monoclinic Rb3PaU2S6 in C2/m, no. 12
functional: r2SCAN+rVV10
volume per atom: 27.6 Å^3/atom

monoclinic SrTi2F10 in C2/c, no. 15
functional: r²SCAN
volume per atom: 12.8 Å^3/atom